4H-SiC, H_i-C_Si complex, 4H polytype, charge 0, Cs symmetry, local vibrational mode: the highest of 5, mainly a stretch of C-H by RPBE at r2SCAN's lattice (remark: rough, as the stretch pulls hard on its neighbours) → harmonic vibrational frequency 2743 1/cm
clean p(2×2)-reconstructed Si(100) surface with asymmetric dimers, band of the rock of CH3 bonded to N (mixed with the antisymmetric deformation of CH3 bonded to N; the highest in wavenumber of 3 such; one mode per cell) at the reacting site after the step SiMe3(NMe2) → SiMe3* + NMe2*, cell area 1.2 nm² by r2SCAN+rVV10 (remark: the product may have lower forms) → harmonic frequency 1293 1/cm, harmonic freq. (deuterated, H → D) 1209 1/cm